Simulation summary

Formula & Symmetry & Theory & Result & experiment \\
\hline
B$_3$BiNiO$_7$ & Aem2 & r2SCAN+U & first moment of the normalized bismuth partial phonon density of states 103 cm-1; first moment of the normalized nickel partial phonon density of states 246 cm-1; first moment of the normalized boron partial phonon density of states 820 cm-1; first moment of the normalized oxygen partial phonon density of states 562 cm-1 & - \\
GeTeSe & P21/m & r2SCAN+rVV10 & first moment of the normalized germanium partial phonon density of states 132 cm-1; first moment of the normalized tellurium partial phonon density of states 91 cm-1; first moment of the normalized selenium partial phonon density of states 131 cm-1 & - \\
Bi$_2$GeTe$_4$ & R$\bar{3}$m & r2SCAN+rVV10 & first moment of the normalized bismuth partial phonon density of states 69 cm-1; first moment of the normalized germanium partial phonon density of states 86 cm-1; first moment of the normalized tellurium partial phonon density of states 91 cm-1 & - \\
CuHg$_2$InS$_4$ & Pmn2$_1$ & DFT (r2SCAN) & first moment of the normalized copper partial phonon density of states 113 cm-1; first moment of the normalized mercury partial phonon density of states 57 cm-1; first moment of the normalized indium partial phonon density of states 121 cm-1; first moment of the normalized sulfur partial phonon density of states 247 cm-1 & - \\
K$_3$NO$_3$ & I4cm & DFT (r2SCAN) & first moment of the normalized potassium partial phonon density of states 116 cm-1; first moment of the normalized nitrogen partial phonon density of states 596 cm-1; first moment of the normalized oxygen partial phonon density of states 334 cm-1 & - \\
AgAl$_2$CuTe$_4$ & I$\bar{4}$ & r2SCAN+rVV10 & first moment of the normalized silver partial phonon density of states 85 cm-1; first moment of the normalized copper partial phonon density of states 118 cm-1; first moment of the normalized aluminum partial phonon density of states 280 cm-1; first moment of the normalized tellurium partial phonon density of states 113 cm-1 & - \\
Cr3MoSe8 & Pm & r2SCAN+rVV10 & first moment of the normalized chromium partial phonon density of states 251 cm-1; first moment of the normalized molybdenum partial phonon density of states 216 cm-1; first moment of the normalized selenium partial phonon density of states 166 cm-1 & - \\
MgNaO$_6$WY & P2$_1$ & DFT (r2SCAN) & first moment of the normalized sodium partial phonon density of states 192 cm-1; first moment of the normalized yttrium partial phonon density of states 185 cm-1; first moment of the normalized magnesium partial phonon density of states 331 cm-1; first moment of the normalized tungsten partial phonon density of states 198 cm-1; first moment of the normalized oxygen partial phonon density of states 451 cm-1 & - \\
AlCu$_2$InS$_2$Se$_2$ & C2 & DFT (r2SCAN) & first moment of the normalized copper partial phonon density of states 110 cm-1; first moment of the normalized indium partial phonon density of states 124 cm-1; first moment of the normalized aluminum partial phonon density of states 313 cm-1; first moment of the normalized selenium partial phonon density of states 160 cm-1; first moment of the normalized sulfur partial phonon density of states 267 cm-1 & - \\
MnPtS$_4$ & C2/m & r2SCAN+rVV10 & first moment of the normalized manganese partial phonon density of states 224 cm-1; first moment of the normalized platinum partial phonon density of states 145 cm-1; first moment of the normalized sulfur partial phonon density of states 276 cm-1 & - \\
Bi$_2$NiO$_6$ & Pnnm & r2SCAN+U & first moment of the normalized bismuth partial phonon density of states 147 cm-1; first moment of the normalized nickel partial phonon density of states 236 cm-1; first moment of the normalized oxygen partial phonon density of states 405 cm-1 & - \\
As$_2$SiZn & R3m & DFT (r2SCAN) & average phonon frequency 203 cm-1; Debye temp. (from avg. phonon frequency) 389 K; largest frequency gap in the phonon band structure 76 cm-1; energy of zero-point lattice vibrations 37.7 meV/atom; isochoric specific heat capacity (298 K) 0.372 J/g·K & As2SiZn (chalcopyrite, I-42d): Debye temperature = 347 K (calorimetric, 0 K value, low-temperature specific heat) \\
AgSrTe$_3$Y & Pnma & r2SCAN+rVV10 & first moment of the normalized silver partial phonon density of states 80 cm-1; first moment of the normalized strontium partial phonon density of states 97 cm-1; first moment of the normalized yttrium partial phonon density of states 131 cm-1; first moment of the normalized tellurium partial phonon density of states 100 cm-1 & - \\
Al$_2$BaP$_2$ & P2$_1$/c & DFT (r2SCAN) & first moment of the normalized barium partial phonon density of states 79 cm-1; first moment of the normalized aluminum partial phonon density of states 277 cm-1; first moment of the normalized phosphorus partial phonon density of states 253 cm-1 & - \\
Sr3Al4O9 & P-1 & DFT (r2SCAN) & first moment of the normalized strontium partial phonon density of states 138 cm-1; first moment of the normalized aluminum partial phonon density of states 485 cm-1; first moment of the normalized oxygen partial phonon density of states 457 cm-1 & - \\
GaO & Immm & DFT (r2SCAN) & first moment of the normalized gallium partial phonon density of states 209 cm-1; first moment of the normalized oxygen partial phonon density of states 442 cm-1 & - \\
OSb$_2$Sr$_2$Zn$_2$ & P6$_3$/mmc & DFT (r2SCAN) & first moment of the normalized strontium partial phonon density of states 107 cm-1; first moment of the normalized zinc partial phonon density of states 150 cm-1; first moment of the normalized antimony partial phonon density of states 114 cm-1; first moment of the normalized oxygen partial phonon density of states 318 cm-1 & - \\
Os$_4$Zr$_{11}$ & Fm$\bar{3}$m & DFT (r2SCAN) & first moment of the normalized zirconium partial phonon density of states 149 cm-1; first moment of the normalized osmium partial phonon density of states 111 cm-1 & - \\
Cs2Zn3O4 & Ibam & DFT (r2SCAN) & first moment of the normalized cesium partial phonon density of states 75 cm-1; first moment of the normalized zinc partial phonon density of states 180 cm-1; first moment of the normalized oxygen partial phonon density of states 369 cm-1 & - \\
CaHfLa$_2$O$_6$ & P2$_1$/c & DFT (r2SCAN) & first moment of the normalized calcium partial phonon density of states 258 cm-1; first moment of the normalized lanthanum partial phonon density of states 128 cm-1; first moment of the normalized hafnium partial phonon density of states 161 cm-1; first moment of the normalized oxygen partial phonon density of states 373 cm-1 & - \\
AlInO$_5$Sr$_2$ & Cmc2$_1$ & DFT (r2SCAN) & first moment of the normalized strontium partial phonon density of states 146 cm-1; first moment of the normalized indium partial phonon density of states 172 cm-1; first moment of the normalized aluminum partial phonon density of states 439 cm-1; first moment of the normalized oxygen partial phonon density of states 407 cm-1 & - \\
Ca$_2$MnNiO$_6$ & P312 & r2SCAN+U & first moment of the normalized calcium partial phonon density of states 219 cm-1; first moment of the normalized nickel partial phonon density of states 365 cm-1; first moment of the normalized manganese partial phonon density of states 351 cm-1; first moment of the normalized oxygen partial phonon density of states 452 cm-1 & - \\
Mn$_2$O$_7$P$_2$ & P2$_1$/c & r2SCAN+U & first moment of the normalized manganese partial phonon density of states 185 cm-1; first moment of the normalized phosphorus partial phonon density of states 643 cm-1; first moment of the normalized oxygen partial phonon density of states 509 cm-1 & - \\
Ag$_2$CdSe$_4$Si & I$\bar{4}$2m & r2SCAN+rVV10 & first moment of the normalized silver partial phonon density of states 74 cm-1; first moment of the normalized cadmium partial phonon density of states 92 cm-1; first moment of the normalized silicon partial phonon density of states 351 cm-1; first moment of the normalized selenium partial phonon density of states 151 cm-1 & - \\